DFT results

[vdW-DF2] wolframite NiWO4, -3% biaxial strain parallel to (100) (remark: not the ground state): calculated E_g = 0.73 eV; vs lab value: unstrained NiWO4 (wolframite, P2/c): band gap = 2.97 eV